First-principles data

1. H-covered Si(100)-(2×1) at 1 ML (one H per dimer atom), reaction Si-H* + Si(OEt)4 → Si-Si(OEt)3* + EtOH (ligand exchange on a hydrogen-ended surface), 1.18 nm² cell: r2SCAN+rVV10 (remark: crowded by its periodic images; the saddle covers only part of the step) zero-point correction to the activation barrier (from the adsorbed state) 0.03 eV, zero-point correction to the transition-state energy (relative to the separated reactants) 0.03 eV
2. OH-functionalized amorphous SiO₂ at 4.1 OH/nm², etch step (*O)3SiF + FNO(g) → (*O)2SiF2 + *ONO (FNO breaking the Si-O back bond), at the Si that starts bonded to F at 1.58, O at 1.60, O at 1.61 and O at 1.63 Å, whose 1.60 Å bond breaks, 1.45 nm² cell: r2SCAN+rVV10 (remark: one patch of a glass that a learned potential made; one site of one small amorphous model; the reference surface relaxed to a lower form; the surface is metastable, as it has a lower form) zero-point correction to the activation barrier (from the adsorbed state) 0.01 eV, zero-point correction to the transition-state energy (relative to the separated reactants) 0.03 eV, zero-point correction to the adsorption energy before reaction 0.02 eV, zero-point correction to the reaction energy (from the separated reactants to the product) 0.03 eV